Computed values

We ran r²SCAN on delta-Pd2Al3 and found that its length of lattice vector a is 4.219 Å and its c-axis lattice parameter is 5.158 Å. In the lab, it shows a = 4.219, c = 5.161 Å (D5_13).

We ran r2SCAN+rVV10 on the (10-10) facet of VFeSb [P6_3/mmc, no. 194] (11.3 Å thick) and found that its magnetization M is 0.99 Bohr magnetons per atom.

We ran RS-DDH on the Mn_As defect (6-fold site) in arsenic triselenide [C2/m, no. 12] (1 in every 12 substituted) and found that its computed energy gap between occupied and unoccupied states is 0.365 eV, its total spin magnetic moment of the cell is 4 μ_B and its highest spin magnetic moment among all atomic sites is 3.958 μ_B.

We ran GGA-PBEsol on Ca6O5F [C2/m, no. 12] and found that its K0 is 100 GPa.

We ran r²SCAN on the Au_Pd defect in SrMg4Pd2 [P4_2/mnm, no. 136] (1 in every 8 substituted) and found that its density of electronic states g(E) within roughly 0.4 eV on either side of the Fermi level is 0.399 states/eV per atom.

When the (110) facet of NbW2Mo [F-43m, no. 216] (6.7 Å thick) is calculated with TASK, the density of electronic states g(E) within roughly 0.2 eV on either side of the Fermi level is 0.868 states/eV per atom.

We ran r²SCAN on the (101) facet of Cu2PS4 [I-42m, no. 121] (13.8 Å thick) and found that its density of electronic states g(E) within roughly 0.2 eV on either side of the Fermi level is 0.880 states/eV per atom.

We ran GGA-PBEsol on CuAgZnSiTe4 [C2, no. 5] (remark: doubtful: the gap is so narrow that the bands may be crossed or inverted) and found that its computed band gap Eg is 0.10 eV.

We ran OFR2 on Ba11Sr3 [C2/m, no. 12] and found that its density of electronic states g(E) within roughly 0.4 eV on either side of the Fermi level is 1.830 states/eV per atom.

When CaLaRh2Sn4 [P-1] is calculated with r²SCAN, the heat of formation is -0.76 eV atom⁻¹.

We ran r²SCAN on the In_Bi defect in LaNiBi [P6_3/mmc, no. 194] (1 in every 12 substituted) and found that its density of electronic states g(E) within roughly 0.4 eV on either side of the Fermi level is 0.541 states/eV per atom.

When Ag2In [Cmcm, no. 63] is calculated with GGA-PBEsol, the density of electronic states g(E) within roughly 0.2 eV on either side of the Fermi level is 0.270 states/eV per atom.

We ran r²SCAN on As substituting for Sb in Ca2MnSbO6 [C2/m] (1 in 4) (remark: not the ground state) and found that its length of lattice vector a is 9.596 Å, its unit-cell parameter b is 5.363 Å, its c-axis lattice parameter is 5.360 Å, its average distance from the impurity site to the 6 nearest atoms is 1.859 Å and its change in cell volume per atom is -1.997 %.

We ran AM05 on Co2NiPtCu6 [Pm] and found that its density of electronic states g(E) within roughly 0.4 eV on either side of the Fermi level is 0.779 states/eV per atom, its near-EF spin polarization is -40.76 % and its highest spin magnetic moment among all atomic sites is 1.607 μ_B.

When the Fe_Rh defect in Mg4RhCu3 [P4/mmm, no. 123] (1 in every 4 substituted) is calculated with r²SCAN, the density of electronic states g(E) within roughly 0.4 eV on either side of the Fermi level is 0.368 states/eV per atom, the near-EF spin polarization is -6.26 %, the total spin magnetic moment of the cell is 3.08 μ_B and the highest spin magnetic moment among all atomic sites is 2.880 μ_B.

We ran GGA-PBEsol on a (100) slab of V6Mo (≈9-Å-thick layer, film plane {332} in the underlying cubic frame, outermost V exchanged for Nb) and found that its work function is 3.71 eV.

We ran rVV10 on the Te_I defect in NbSe2IBr [P-1, no. 2] (1 in every 6 substituted) and found that its substitutional energy is 1.50 eV.

We ran PBEsol+D3(BJ) on Na2CaZn2O4 [C2/m, no. 12] and found that its computed widest band gap in the vicinity of the Fermi level is 1.867 eV and its computed energy gap between occupied and unoccupied states is 1.867 eV.

When the (10-10) facet of YNi2Ga [R-3m, no. 166] (11.8 Å thick) is calculated with HSE, the computed band gap Eg is 0.00 eV.

We ran HISS on the F_O defect (site 1 of 2) in TaTi2O6 [P4_2/mnm, no. 136] (1 in every 24 substituted) and found that its total spin magnetic moment of the cell is 5 μ_B and its highest spin magnetic moment among all atomic sites is 0.752 μ_B.

When a neutral Se vacancy (3-fold site) in Sn2Se3 [R-3m] (35-atom cell) is calculated with DFT-LDA, the density of electronic states g(E) within roughly 0.4 eV on either side of the Fermi level is 0.382 states/eV per atom.

We ran r2SCAN+D3(BJ) on the neutral V_Pt defect (site 2 of 3) in ordered PtSe1.6Te0.4 [P-3m1, no. 164] (45-atom host supercell) and found that its average outward breathing displacement of the defect's nearest neighbours is 0.068 Å and its max. displacement of host atoms is 0.331 Å.

We ran SevenNet-l3i5+D3(BJ) (machine-learned potential) on the neutral V_O defect in Sr2RuRhO6 [R-3, no. 148] (30-atom simulation cell, with respect to the elemental phases) and found that its defect formation enthalpy ΔHf is 2.93 eV.

When a neutral Mg vacancy in MgLa2Pd2 [P4/mbm] (30-atom cell) is calculated with SG4, the density of electronic states g(E) within roughly 0.4 eV on either side of the Fermi level is 0.727 states/eV per atom.

We ran BEEF-vdW on Ti2In [P63/mmc] and found that its density of electronic states g(E) within roughly 0.4 eV on either side of the Fermi level is 1.284 states/eV per atom.

When a neutral S-on-Te antisite (site 6 of 6) in WMoSTe3 [P3m1] (48-atom cell, from the pure elements) is calculated with r²SCAN (remark: doubtful: it includes the strain energy of another functional's geometry), the defect formation enthalpy ΔHf is -1.18 eV.

When the (110) facet of NbRh [Pmma, no. 51] (7.8 Å thick) is calculated with r2SCAN+rVV10, the work function is 4.09 eV.

When magnesium orthogermanate [Fd-3m, no. 227] is calculated with PBE0, the computed widest band gap in the vicinity of the Fermi level is 5.989 eV and the computed energy gap between occupied and unoccupied states is 5.989 eV. As measured, Mg2GeO4 (spinel, Fd-3m) has an optical gap of 5.1 eV (film, spectroscopic ellipsometry).

When La2AgSi3 [P-6m2] is calculated with HSE, the density of electronic states g(E) within roughly 0.4 eV on either side of the Fermi level is 0.401 states/eV per atom.

When the neutral Pt_Si defect in Pt5PbSi [P4/mmm, no. 123] (28-atom simulation cell, with respect to the elemental phases) is calculated with GGA-PBEsol, the defect formation enthalpy ΔHf is 4.24 eV.

We ran HSE on the (11-20) facet of La3As2S [P-3m1, no. 164] (12.8 Å thick) (remark: doubtful: it includes the strain energy of another functional's geometry) and found that its surface energy σ is 1.16 J m-2.

When Ti2NbZn3 [P4/mmm, no. 123] is calculated with PET-MAD-S 1.6 (machine-learned potential), the heat of formation is -0.21 eV atom⁻¹.